Calculated properties

TASK predicts that interstitial Cu near the interface of SiO2 on Si3N4 (0.5 Å into the amorphous SiO2 from interface 2, bonded to 2 N + 2 O at charge +2, bonded to 1 N + 1 O + 2 Si at charge -1) (remark: one site in one model; a metastable level in HSE06; its depth differs with its charge; the same calculation in HSE06 missed its lab check) has a defect level (+1/0) above E<sub>V</sub> of a-Si<sub>3</sub>N<sub>4</sub> of 2.44 eV.